Computed values

When LaNi9Si2 (space group #141) (relaxed using the r2SCAN functional) is calculated with r²SCAN+SOC, the product ρλ of resistivity and mean free path (constant mean free path, along a) is 27.7 ×10⁻¹⁶ Ω m², the product ρλ of resistivity and mean free path (constant mean free path, along c) is 12.3 ×10⁻¹⁶ Ω m² and the product ρλ of resistivity and mean free path (constant mean free path, from the conductivity's mean over directions) is 19.5 ×10⁻¹⁶ Ω m².
When rock-salt LaSe (space group Fm-3m) (r2SCAN structure) is calculated with GGA-PBEsol (remark: without dispersion, so weakly bound layers or chains may lie too far apart), the product ρλ of resistivity and mean free path (constant mean free path) is 12.3 ×10⁻¹⁶ Ω m².
When Nb5GaSn2 (space group I4/mcm) (r2SCAN structure) is calculated with r²SCAN, the product ρλ of resistivity and mean free path (constant mean free path, along a) is 27.2 ×10⁻¹⁶ Ω m², the product ρλ of resistivity and mean free path (constant mean free path, along c) is 15.4 ×10⁻¹⁶ Ω m² and the product ρλ of resistivity and mean free path (constant mean free path, from the conductivity's mean over directions) is 21.7 ×10⁻¹⁶ Ω m².
We ran LAK on HfMoP (space group #189) (relaxed using the r2SCAN functional) and found that its product ρλ of resistivity and mean free path (constant mean free path, along a) is 40.0 ×10⁻¹⁶ Ω m², its product ρλ of resistivity and mean free path (constant mean free path, along c) is 16.3 ×10⁻¹⁶ Ω m² and its product ρλ of resistivity and mean free path (constant mean free path, from the conductivity's mean over directions) is 26.9 ×10⁻¹⁶ Ω m².
When Rh3InPbS2 (space group #166) (relaxed using the r2SCAN functional) is calculated with r²SCAN, the product ρλ of resistivity and mean free path (constant mean free path, along a) is 37.0 ×10⁻¹⁶ Ω m², the product ρλ of resistivity and mean free path (constant mean free path, along c) is 105 ×10⁻¹⁶ Ω m² and the product ρλ of resistivity and mean free path (constant mean free path, from the conductivity's mean over directions) is 47.3 ×10⁻¹⁶ Ω m².
We ran LAK on LaIr5 (space group #191) (relaxed using the r2SCAN functional) and found that its product ρλ of resistivity and mean free path (constant mean free path, along a) is 9.58 ×10⁻¹⁶ Ω m², its product ρλ of resistivity and mean free path (constant mean free path, along c) is 5.69 ×10⁻¹⁶ Ω m² and its product ρλ of resistivity and mean free path (constant mean free path, from the conductivity's mean over directions) is 7.80 ×10⁻¹⁶ Ω m².
We ran HSE on BaIr2Si2 (space group P21/c) (r2SCAN structure, axes b < c < a) and found that its product ρλ of resistivity and mean free path (constant mean free path, from the conductivity's mean over directions) is 36.9 ×10⁻¹⁶ Ω m².
When PdAl2 (space group #225) is calculated with GGA-PBEsol (remark: not checked against measurements), the product ρλ of resistivity and mean free path (constant mean free path) is 7.81 ×10⁻¹⁶ Ω m².
When PdBi (space group #194) (relaxed using the r2SCAN functional) is calculated with r²SCAN+SOC, the product ρλ of resistivity and mean free path (constant mean free path, along a) is 11.6 ×10⁻¹⁶ Ω m², the product ρλ of resistivity and mean free path (constant mean free path, along c) is 14.3 ×10⁻¹⁶ Ω m² and the product ρλ of resistivity and mean free path (constant mean free path, from the conductivity's mean over directions) is 12.4 ×10⁻¹⁶ Ω m².
When tetragonal BaNi2As2 (relaxed using the r2SCAN functional) is calculated with LAK, the product ρλ of resistivity and mean free path (constant mean free path, along a) is 9.00 ×10⁻¹⁶ Ω m², the product ρλ of resistivity and mean free path (constant mean free path, along c) is 30.4 ×10⁻¹⁶ Ω m² and the product ρλ of resistivity and mean free path (constant mean free path, from the conductivity's mean over directions) is 11.8 ×10⁻¹⁶ Ω m².
When L21 ScNi2Ga is calculated with HSE (remark: not checked against measurements; this method has a lower state, which isn't used), the product ρλ of resistivity and mean free path (constant mean free path) is 8.57 ×10⁻¹⁶ Ω m².
When LuTl3 (space group #221) (relaxed using the r2SCAN functional) is calculated with r²SCAN, the product ρλ of resistivity and mean free path (constant mean free path) is 10.7 ×10⁻¹⁶ Ω m².
When Pb (space group Fm-3m) is calculated with HSE (remark: not checked against measurements; the lattice has imaginary phonons at 295 K in one or more functionals), the product ρλ of resistivity and mean free path (constant mean free path) is 8.14 ×10⁻¹⁶ Ω m².
When BaSi2 (space group #191) (relaxed using the r2SCAN functional) is calculated with r²SCAN (remark: the lattice has imaginary phonons at 295 K in one or more functionals), the product ρλ of resistivity and mean free path (constant mean free path, along a) is 9.31 ×10⁻¹⁶ Ω m², the product ρλ of resistivity and mean free path (constant mean free path, along c) is 35.2 ×10⁻¹⁶ Ω m² and the product ρλ of resistivity and mean free path (constant mean free path, from the conductivity's mean over directions) is 12.3 ×10⁻¹⁶ Ω m².
We ran LAK on β-NbPd3 (space group #59) (r2SCAN-relaxed structure, c < a < b) and found that its product ρλ of resistivity and mean free path (constant mean free path, along a) is 9.43 ×10⁻¹⁶ Ω m², its product ρλ of resistivity and mean free path (constant mean free path, along b) is 57.3 ×10⁻¹⁶ Ω m², its product ρλ of resistivity and mean free path (constant mean free path, along c) is 34.6 ×10⁻¹⁶ Ω m² and its product ρλ of resistivity and mean free path (constant mean free path, from the conductivity's mean over directions) is 19.7 ×10⁻¹⁶ Ω m².
When Li (space group Im-3m) is calculated with TASK (remark: not checked against measurements), the product ρλ of resistivity and mean free path (constant mean free path) is 9.66 ×10⁻¹⁶ Ω m².
When β-YAl3 (relaxed using the r2SCAN functional) is calculated with r²SCAN, the product ρλ of resistivity and mean free path (constant mean free path, along a) is 19.8 ×10⁻¹⁶ Ω m², the product ρλ of resistivity and mean free path (constant mean free path, along c) is 17.9 ×10⁻¹⁶ Ω m² and the product ρλ of resistivity and mean free path (constant mean free path, from the conductivity's mean over directions) is 19.1 ×10⁻¹⁶ Ω m².
When TaZn2 (space group #194) (relaxed using the r2SCAN functional) is calculated with GGA-PBEsol, the product ρλ of resistivity and mean free path (constant mean free path, along a) is 34.1 ×10⁻¹⁶ Ω m², the product ρλ of resistivity and mean free path (constant mean free path, along c) is 21.7 ×10⁻¹⁶ Ω m² and the product ρλ of resistivity and mean free path (constant mean free path, from the conductivity's mean over directions) is 28.7 ×10⁻¹⁶ Ω m².
When η2-CuAl (space group #12) (structure optimized with r2SCAN, axes chosen so that a > c > b) is calculated with GGA-PBEsol, the product ρλ of resistivity and mean free path (constant mean free path, from the conductivity's mean over directions) is 12.1 ×10⁻¹⁶ Ω m².
When Lu2Pt (space group #62) (after r2SCAN structural relaxation, unit cell with b < a < c) is calculated with GGA-PBEsol, the product ρλ of resistivity and mean free path (constant mean free path, along a) is 40.0 ×10⁻¹⁶ Ω m², the product ρλ of resistivity and mean free path (constant mean free path, along b) is 14.6 ×10⁻¹⁶ Ω m², the product ρλ of resistivity and mean free path (constant mean free path, along c) is 22.6 ×10⁻¹⁶ Ω m² and the product ρλ of resistivity and mean free path (constant mean free path, from the conductivity's mean over directions) is 21.8 ×10⁻¹⁶ Ω m².
When ScPdSn (space group #190) (relaxed using the r2SCAN functional) is calculated with HSE, the product ρλ of resistivity and mean free path (constant mean free path, along a) is 80.3 ×10⁻¹⁶ Ω m², the product ρλ of resistivity and mean free path (constant mean free path, along c) is 27.2 ×10⁻¹⁶ Ω m² and the product ρλ of resistivity and mean free path (constant mean free path, from the conductivity's mean over directions) is 48.6 ×10⁻¹⁶ Ω m².
When rutile-type IrO2 is calculated with HSE (remark: not checked against measurements; this method has a lower state, which isn't used), the product ρλ of resistivity and mean free path (constant mean free path, along a) is 10.5 ×10⁻¹⁶ Ω m², the product ρλ of resistivity and mean free path (constant mean free path, along c) is 17.7 ×10⁻¹⁶ Ω m² and the product ρλ of resistivity and mean free path (constant mean free path, averaged over directions) is 12.1 ×10⁻¹⁶ Ω m².
When HfOsSi (space group P-62m) (r2SCAN structure) is calculated with LAK, the product ρλ of resistivity and mean free path (constant mean free path, along a) is 34.3 ×10⁻¹⁶ Ω m², the product ρλ of resistivity and mean free path (constant mean free path, along c) is 6.88 ×10⁻¹⁶ Ω m² and the product ρλ of resistivity and mean free path (constant mean free path, from the conductivity's mean over directions) is 14.7 ×10⁻¹⁶ Ω m².
When Nb3Ru5B2 (space group #127) (relaxed using the r2SCAN functional) is calculated with HSE, the product ρλ of resistivity and mean free path (constant mean free path, along a) is 115 ×10⁻¹⁶ Ω m², the product ρλ of resistivity and mean free path (constant mean free path, along c) is 14.0 ×10⁻¹⁶ Ω m² and the product ρλ of resistivity and mean free path (constant mean free path, from the conductivity's mean over directions) is 33.8 ×10⁻¹⁶ Ω m².
We ran HSE on CaNi4Sn2 (space group #140) (relaxed using the r2SCAN functional) and found that its product ρλ of resistivity and mean free path (constant mean free path, along a) is 21.4 ×10⁻¹⁶ Ω m², its product ρλ of resistivity and mean free path (constant mean free path, along c) is 10.3 ×10⁻¹⁶ Ω m² and its product ρλ of resistivity and mean free path (constant mean free path, from the conductivity's mean over directions) is 15.7 ×10⁻¹⁶ Ω m².
We ran HSE on NbNiAs2 (space group Pnma) (r2SCAN structure, axes b < a < c) and found that its product ρλ of resistivity and mean free path (constant mean free path, along a) is 23.5 ×10⁻¹⁶ Ω m², its product ρλ of resistivity and mean free path (constant mean free path, along b) is 23.8 ×10⁻¹⁶ Ω m², its product ρλ of resistivity and mean free path (constant mean free path, along c) is 30.6 ×10⁻¹⁶ Ω m² and its product ρλ of resistivity and mean free path (constant mean free path, from the conductivity's mean over directions) is 25.6 ×10⁻¹⁶ Ω m².
When YCuIn (space group P-62m) (r2SCAN structure) is calculated with LAK, the product ρλ of resistivity and mean free path (constant mean free path, along a) is 39.2 ×10⁻¹⁶ Ω m², the product ρλ of resistivity and mean free path (constant mean free path, along c) is 9.73 ×10⁻¹⁶ Ω m² and the product ρλ of resistivity and mean free path (constant mean free path, from the conductivity's mean over directions) is 19.5 ×10⁻¹⁶ Ω m².
When skutterudite LaOs4P12 (relaxed using the r2SCAN functional) is calculated with HSE, the product ρλ of resistivity and mean free path (constant mean free path) is 44.9 ×10⁻¹⁶ Ω m².
We ran GGA-PBEsol on SrZn5 (space group Pnma) (r2SCAN structure, axes b < c < a) and found that its product ρλ of resistivity and mean free path (constant mean free path, along a) is 18.6 ×10⁻¹⁶ Ω m², its product ρλ of resistivity and mean free path (constant mean free path, along b) is 18.9 ×10⁻¹⁶ Ω m², its product ρλ of resistivity and mean free path (constant mean free path, along c) is 19.1 ×10⁻¹⁶ Ω m² and its product ρλ of resistivity and mean free path (constant mean free path, from the conductivity's mean over directions) is 18.8 ×10⁻¹⁶ Ω m².
When Zr2NiP (space group #11) (after r2SCAN structural relaxation, unit cell with b < a < c) is calculated with r²SCAN+SOC, the product ρλ of resistivity and mean free path (constant mean free path, from the conductivity's mean over directions) is 18.2 ×10⁻¹⁶ Ω m².
When CaZn2 (space group #194) (relaxed using the r2SCAN functional) is calculated with GGA-PBEsol, the product ρλ of resistivity and mean free path (constant mean free path, along a) is 14.6 ×10⁻¹⁶ Ω m², the product ρλ of resistivity and mean free path (constant mean free path, along c) is 14.1 ×10⁻¹⁶ Ω m² and the product ρλ of resistivity and mean free path (constant mean free path, from the conductivity's mean over directions) is 14.4 ×10⁻¹⁶ Ω m².
We ran LAK on K6ZnBi5 (space group #59) (geometry optimized at the r²SCAN level, axis convention a < c < b) (remark: without dispersion, so weakly bound layers or chains may lie too far apart; its Fermi surface is small, so slight doping could change this greatly) and found that its product ρλ of resistivity and mean free path (constant mean free path, along a) is 54.1 ×10⁻¹⁶ Ω m², its product ρλ of resistivity and mean free path (constant mean free path, along b) is 5910 ×10⁻¹⁶ Ω m², its product ρλ of resistivity and mean free path (constant mean free path, along c) is 11400 ×10⁻¹⁶ Ω m² and its product ρλ of resistivity and mean free path (constant mean free path, from the conductivity's mean over directions) is 160 ×10⁻¹⁶ Ω m².